| Crystal | System | Method | Remark | Result |
|---|---|---|---|---|
| amorphous TiO₂ network | reaction Ti-O + H2 → Ti-H + H-O of one molecule with one Ti-O bond, single typical site: bond length 1.92 Å, Ti under attack with 6 O neighbors, departing O with 3 Ti neighbors and angles to the bond of 102° and 160° | r2SCAN on r2SCAN+rVV10 geometries | the same calculation in r2SCAN+rVV10 missed its lab check on reaction energies; a learned potential made the glass; other bonds change too; the search is unsure in glasses with a metal; reducing the cations instead may be far more favourable; the attacked bond doesn't fully break | reaction energy (from the free gas and the empty glass, negative if favourable) 1.76 eV |
| interstitial hydrogen in amorphous indium gallium zinc oxide (In:Ga:Zn = 2:1:1) | sample #3 (171 atoms), Fermi level at the CBM, relative to ½H₂ | HSE06 | a learned potential made the glass; not checked against measurements | formation energy at the most stable site (charge +1) -1.36 eV; formation energy at the most stable site (charge -1, counting only the hydride at -1) 0.82 eV; formation energy at the most stable site (charge -1, as a hydroxyl beside two trapped electrons) 0.41 eV |
| the gas-phase reaction IrI3 + SiH4 → IrHI2 + SiH3I | - | ωB97M-V//PBE0-D3(BJ) | not checked against measurements; a ground state's spin is unsure | reaction enthalpy at 298 K -44.4 kJ/mol; Gibbs energy of reaction at 298 K and 1 bar -50 kJ/mol; Gibbs energy of reaction at 500 K and 1 bar -55 kJ/mol; Gibbs energy of reaction at 700 K and 1 bar -60 kJ/mol |
| amorphous form of InGaZnO₄ | O atom (of a hydroxyl; neighbours Ga at 1.89 Å (which has 5 O), In at 2.08 Å (5 O); H at 1.013 Å; 1.01 Å from the defect) at interstitial H (charge +1; as a hydroxyl; nearest metals Ga at 2.5 Å, In at 2.6 Å, In at 2.7 Å, In at 2.9 Å and Ga at 2.9 Å), spectral broadening 1 eV, measured ZnO peak used as the energy calibration standard | LAK with a full core hole on r2SCAN geometries | such values missed their lab check; a learned potential made the glass; includes a lasting rearrangement of the glass | onset of the O K-edge absorption (where the cross-section reaches 0.25 Mb) 532.77 eV; centroid of the O K-edge absorption (over 528 to 548 eV) 539.87 eV; peak energy of the O K-edge absorption (1st of 3 peaks) 535.5 eV; peak energy of the O K-edge absorption (2nd of 3 peaks) 540.0 eV; peak energy of the O K-edge absorption (3rd of 3 peaks) 545.6 eV |